According to rVV10, cubic WCo7 (space group Fm-3m) has a formation energy of 0.05 eV per atom.
At the r²SCAN level, tetragonal LaLuBi2 (space group P4/mmm) shows a formation energy of -1.07 eV per atom.
According to HSE06, orthorhombic LaScPtFeZn4 (space group Amm2) (remark: doubtful) has a formation energy of -0.38 eV per atom.
At the r²SCAN level, Bi4S2SeTe3 (space group Imm2) shows a formation energy of -0.05 eV per atom.
At the MS1 level, triclinic Rb4BeAsP (space group P1) (remark: doubtful: it includes the strain energy of another functional's geometry) shows a formation energy of -0.43 eV per atom.
According to PBEsol, rhombohedral Ca2BO3F (space group R-3c) has a formation energy of -3.01 eV per atom.
According to PBEsol, HfTaGe (space group P4/nmm) has a formation energy of -0.61 eV per atom.
According to r²SCAN, Ti2NiAs (space group P21/m) has a formation energy of -0.76 eV per atom.
According to PBEsol, CdHfO3 (space group R32) (R3 order with 12% unlike pairs) has a formation energy of -2.37 eV per atom.
According to SevenNet-0 (machine-learned potential), PbBiAsO5 (space group P-1) has a formation energy of -1.35 eV per atom.
At the r²SCAN+rVV10 level, trigonal ZnNi2Br6 (space group P-31m) shows a formation energy of -0.99 eV per atom.
At the r²SCAN+rVV10 level, CoNi2Ga (space group P4/mmm) shows a formation energy of -0.20 eV per atom.
At the PBEsol level, SnGe3Si6 (space group I-4m2) shows a formation energy of 0.06 eV per atom.
According to rev-vdW-DF2, rhombohedral CoCuSn6 (space group R-3) (remark: doubtful: it includes the strain energy of another functional's geometry) has a formation energy of 0.02 eV per atom.
According to PBEsol, orthorhombic Ba2SnBi2 (space group Ibam) has a formation energy of -0.64 eV per atom.
At the r²SCAN+rVV10 level, rhombohedral Ge3Sc2Se3Te3 (space group R3m) shows a formation energy of -0.86 eV per atom.